Simulation summary

r2SCAN+rVV10 run on isolated Ge adatom on W(100) (remark: the slab's magnetism may be an artefact) finished: shortest distance to an W atom at the most stable adsorption site = 2.61 Å, height h at the preferred adsorption site, above the top atom of the clean surface = 1.28 Å, Bader charge at the lowest-energy site = -0.69 e, magnitude of the Hirshfeld atomic spin population N↑ − N↓ of the adatom at the minimum-energy site = 0.00 Bohr magnetons